{"compound": "Zn2SnS4", "space_group": "Imma, #74", "method": "r2SCAN+rVV10", "enthalpy of formation [eV atom⁻¹]": -0.70}